First-principles data

Ti3Mo3Co7 [R3m], +1.5% biaxial strain in the (11-20) plane; EAM (force field); mean atomic volume: 14.0 A^3/atom